DFT results

vdW-DF-C09 predicts that ZnHgSSe [P3m1] (-4.5% biaxial strain in the (10-10) plane) has a conduction-band effective mass of 0.06 m₀. DFT (LDA) predicts that C8H18N2Te4 [C2/m] (at 0.5 GPa) has a conduction-band effective mass of 1.43 m₀. GLLB-SC predicts that Al2F8Hf [C2/m] (-1% equibiaxial strain in (010)) (remark: doubtful) has a conduction-band effective mass of 7.89 m₀. DFT-r2SCAN predicts that La3Lu2O9Y [P3m1] has a conduction-band effective mass of 2.13 m₀. rSCAN gives ClCs2I3Pb [Immm] a conduction-band effective mass of 0.22 m₀. DFT-HSE06 predicts that Cs3RhH6 [Fm-3m] has a conduction-band effective mass of 0.49 m₀. DFT-HSE06 gives Cl4CsCu4I2Rb [Pm] a conduction-band effective mass of 0.37 m₀. DFT (LDA) gives B2C8HgN8 [P-3m1] a conduction-band effective mass of 1.35 m₀. BLYP gives elpasolite Br6Cs2NaY (+1.6% equibiaxial strain in (001)) (remark: doubtful) a conduction-band effective mass of 1.76 m₀. DFT-PBEsol gives Zn3CdGa2N2O4 [P1] (+1.5% uniaxial strain along [100]) a conduction-band effective mass of 0.12 m₀. DFT-PBEsol gives CS2 [Pnma] (remark: doubtful) a conduction-band effective mass of 1.46 m₀. DFT-r2SCAN gives keatite (O2Si) (uniaxial strain ε = +1.5% along [001]) a conduction-band effective mass of 0.53 m₀. In experiments on O2Si (amorphous), the electron mass is 0.5 m_e (film, tunnelling effective mass, thermally grown thin oxide, Fowler-Nordheim tunnelling). rSCAN gives Al5GaP4Sb2 [Cm] (in the unit cell of GaAl5P4As2) a conduction-band effective mass of 0.34 m₀. DFT-r2SCAN gives wurtzite ZnSe [P63mc] (+3% uniaxial strain along [11-20], other dimensions held) a conduction-band effective mass of 0.12 m₀. Experiment gives unstrained ZnSe (F-43m) an electron mass of 0.16 m_e (zone-centre band edge, estimated for 0 K). TASK gives Sr3AsClBr2 [P4/mmm] (+0.5% biaxial strain in the (001) plane) a conduction-band effective mass of 0.44 m₀. HISS predicts that C4H12Ge [Pnma] has a conduction-band effective mass of 0.56 m₀. DFT-PBEsol gives K2NiF4-type Rb2ZnF4 [I4/mmm] a conduction-band effective mass of 0.48 m₀. BLYP predicts that Hg3PbS4 [P-43m] has a conduction-band effective mass of 0.65 m₀. rVV10 predicts that orthorhombic benzene (C6H6) (+0.75% equibiaxial strain in (010)) has a conduction-band effective mass of 1.68 m₀. AK13 gives HfS6SnTi [P3m1] (remark: doubtful) a conduction-band effective mass of 0.68 m₀. DFT-r2SCAN predicts that an isolated sheet of MgSSeSn has a conduction-band effective mass of 0.22 m₀. r²SCAN+rVV10 predicts that Ti2HgBr4 [C2/m] (remark: doubtful: the gap is so narrow that the bands may be inverted) has a conduction-band effective mass of 1.44 m₀. vdW-DF2 gives At3Bi [R-3] a conduction-band effective mass of 0.40 m₀. mTASK predicts that Li2Lu2PbPd2Si [R3m] has a conduction-band effective mass of 0.34 m₀. AM05 gives beta-Ge3N4 [P63/m] (+3.6% [1-100]/[11-20] shear strain) a conduction-band effective mass of 0.27 m₀. DFT-r2SCAN gives Al2Te3 [Imm2] (remark: doubtful) a conduction-band effective mass of 0.40 m₀. AK13 predicts that Mg2CdZnTe4 [Pm] has a conduction-band effective mass of 0.24 m₀. r²SCAN+rVV10 gives Be2Mg3Se2Te3 [R3m] ((0001) biaxial strain, ε∥ = +2%, ε⊥ = 0) a conduction-band effective mass of 0.25 m₀. DFT-r2SCAN gives Cs4F3Br [Pmmm] a conduction-band effective mass of 0.43 m₀. r²SCAN+D3(BJ)+SOC gives KS2Sc [P63/mmc] a conduction-band effective mass of 0.71 m₀. SG4 gives O3Te [R-3c] (uniaxial strain ε = -1.6% along [0001]) a conduction-band effective mass of 0.52 m₀. HSE03 predicts that AlInSi2Te6 [P312] has a conduction-band effective mass of 0.29 m₀.